## K3AuSn4 (space group Pmmn), neutral He interstitial, 32-atom cell
DFT-HSE06 results
calculated widest gap near the Fermi level: 0.797 eV
calculated gap between filled and empty levels: 0.797 eV

## TiVN (space group P3m1), (11-20) surface, 7.2 Å film
DFT-PBEsol results
surface energy: 3.04 J/m²

## Ga4SiO8 (space group C2/m), (001) surface, 7.5 Å film
DFT-HSE06 results
mean distance to the nearest neighbour: 1.825 Å
distance between the film's outermost nuclei: 6.856 Å
shortest distance between two atoms: 1.778 Å

## monoclinic HfGe3Si2N8 (space group C2/m)
rSCAN results
calculated widest gap near the Fermi level: 1.500 eV
calculated gap between filled and empty levels: 1.500 eV

## monoclinic Ga2Ag3Sc2 (space group C2/m), point defect Hg_Ga, 1 of 8 replaced
DFT (LDA) results
remark: doubtful: it includes the strain energy of another functional's geometry
substitution energy: 0.68 eV

## Ir2CoPt (space group R3m)
MACE-MPA-0 (machine-learned potential) results
volume: 14.1 Å³ per atom

## orthorhombic GaFe14Ge (space group Cmmm)
r2SCAN+rVV10 results
density of states within about 0.4 eV of the Fermi level: 0.594 states/eV per atom
spin polarisation near the Fermi level: -40.85 %
largest spin moment on one atom: 2.832 μB

## monoclinic Ga4BNP4 (space group Cm)
r2SCAN+D3(BJ)-ATM results
mean electron effective mass: 0.39 electron masses

## tetragonal PdRb2I6 (space group I4/m), (101) surface, 12.7 Å thick layer
DFT-HSE06 results
electron affinity: 5.04 eV

## triclinic ordered MgTe0.25Se0.25S2.5 (space group P-1)
DFT-r2SCAN results
volume: 21.2 Å³ per atom

## tetragonal ZnCoIr2 (space group I-4m2), (100) surface, 3.7 Å thick layer
DFT (LDA) results
net magnetic moment: 0.29 μB per atom

## tetragonal AlMn5Nb4 (space group P4/mmm), (110) surface, 6.4 Å thick layer
DFT-HSE06 results
calculated band gap: 0.00 eV

## monoclinic Sb2Se3 (space group P2_1/m), point defect P_Se (site 3 of 3), 1 of 24 replaced
DFT-HSE06 results
remark: doubtful: it includes the strain energy of another functional's geometry
substitution energy: 1.31 eV

## Co3Pt (space group I4/mmm), (100) surface, 7.2 Å film
MEAM (force field) results
surface energy: 2.27 J/m²

## tetragonal Sn2InMg9 (space group P4/mmm), point defect Tl_In, 1 of 4 replaced
DFT (LDA) results
density of states within about 0.4 eV of the Fermi level: 0.361 states/eV per atom

## tetragonal Sn3Te (space group P4/mmm), (110) surface, 6.1 Å thick layer
DFT-PBEsol results
surface energy: 0.31 J/m²

## ordered In0.25Ga0.75Se, ultrathin sheet
HISS results
remark: doubtful
electron affinity: 3.72 eV

## YRuRhSn (space group F-43m), (110) surface, 4.6 Å film
DFT-PBEsol results
work function: 3.70 eV

## triclinic Al3Ga3PAs5 (space group P1), neutral point defect Ga_Al (site 2 of 3), supercell size: 24 atoms
HLE17 results
calculated widest gap near the Fermi level: 1.342 eV
calculated gap between filled and empty levels: 1.342 eV

## rhombohedral PtNa2I6 (space group R-3), ultrathin sheet, 1-layer slab
r2SCAN+D3(BJ) results
cleavage energy: 0.22 J/m²

## trigonal Zn2Au2MgSr (space group P-3m1)
DFT-r2SCAN results
density of states within about 0.2 eV of the Fermi level: 0.383 states/eV per atom

## TaRhNi2 (space group Amm2), neutral C interstitial, 32-atom cell
DFT-r2SCAN results
density of states within about 0.4 eV of the Fermi level: 0.493 states/eV per atom

## orthorhombic Tl3NaBr4 (space group Cmmm), neutral point defect Vac_Tl (site 2 of 2), 32-atom simulation cell, with respect to the elemental phases
MS1 results
remark: doubtful: it includes the strain energy of another functional's geometry
formation energy: 1.75 eV

## tetragonal TaNO (space group I4_1md)
PBE0 results
calculated band gap: 3.32 eV
measured: TaNO (P21/c): band gap 2.5 eV

## tetragonal GaAu2La2 (space group P4/mbm)
PET-MAD-S 1.6 (machine-learned potential) results
lowest optical phonon at the zone centre (negative if imaginary): 27.74 cm⁻¹

## RhCo (space group P-3m1), (10-10) surface, 9.0 Å film
DFT-HSE06 results
calculated band gap: 0.00 eV

## tetragonal OsPbO3 (space group I4_1/amd), neutral point defect Vac_Os, 40-atom simulation cell, with respect to the elemental phases
BEEF-vdW results
remark: doubtful: it includes the strain energy of another functional's geometry
formation energy: 2.31 eV

## Hf2ZrNbN4 (space group I-4m2), neutral N interstitial, 32-atom cell, from the pure elements
PET-MAD-S 1.6 (machine-learned potential) results
formation energy: 2.99 eV

## monoclinic CdAuCsSe2 (space group C2/m), neutral point defect Vac_Au, supercell size: 30 atoms
DFT-r2SCAN results
mean outward shift of the defect site's first shell of neighbours: -0.029 Å
largest shift of a host atom: 0.131 Å

## monoclinic ordered SrPtGa0.5Al0.5 (space group C2/c), neutral point defect Vac_Ga, supercell size: 24 atoms
DFT-PBEsol results
density of states within about 0.4 eV of the Fermi level: 0.532 states/eV per atom

## monoclinic Zn3Pd2Sr2 (space group C2/m), neutral point defect B_i, 28-atom simulation cell, with respect to the elemental phases
DFT-PBEsol results
formation energy: 1.60 eV

## monoclinic ordered Sn0.25Si0.75 (space group Pm)
WC results
density of states within about 0.4 eV of the Fermi level: 0.124 states/eV per atom